Computed values

1. bilayer of GaSe-type GaInSe2 (Se-Ga-In-Se from the bottom) on ZrSe2 in AbC BccB stacking, sites labeled bottom to top, uppercase for anions and lowercase for cations, strained to the same lattice parameter: optB86b-vdW (remark: not checked against measurements; sensitive to the choice of valence shells) energy relative to AbC AbbA stacking 23.28 meV per unit cell, interlayer spacing d (between the facing atomic planes) 3.175 Å
2. bilayer of GaSe-type GaInSe2 (Se-In-Ga-Se from the bottom) on SnSe2 midway between AbC AbbA and AbC BccB stacking, sites labeled bottom to top, uppercase for anions and lowercase for cations, strained to the same lattice parameter: DFT (LDA) (remark: not checked against measurements) energy relative to AbC AbbA stacking 23.98 meV per unit cell, interlayer spacing d (between the facing atomic planes) 3.028 Å, potential step (top vacuum minus bottom vacuum) 319.2 mV
3. parallel bilayer of GaSe-type AlS on HfS2 in AbC CaaC stacking, sites labeled bottom to top, uppercase for anions and lowercase for cations, strained to the same lattice parameter: DFT (LDA) (remark: not checked against measurements) energy relative to AbC AbbA stacking 59.44 meV per unit cell, interlayer spacing d (between the facing atomic planes) 3.520 Å, potential step (top vacuum minus bottom vacuum) 173.7 mV
4. bilayer of GaSe-type Ga2SSe (Se-Ga-Ga-S from the bottom) on HfS2 in AbC BccB stacking, sites labeled bottom to top, uppercase for anions and lowercase for cations, strained to the same lattice parameter: DFT (LDA) (remark: not checked against measurements) energy relative to AbC AbbA stacking 16.83 meV per unit cell, interlayer spacing d (between the facing atomic planes) 3.054 Å, potential step (top vacuum minus bottom vacuum) -154.6 mV, frequency of the shearing vibration between rigid layers 11.4 1/cm, rigid-layer LBM frequency 29.4 1/cm
5. parallel bilayer of GaSe-type AlSe on PtSe2 midway between AbC AbbA and AbC BccB stacking, sites labeled bottom to top, uppercase for anions and lowercase for cations, strained to the same lattice parameter: HSE06-D3(BJ) on r2SCAN+rVV10 geometries (remark: not checked against measurements; sensitive to the layer spacing, which this method didn't relax) energy relative to AbC AbbA stacking 29.15 meV per unit cell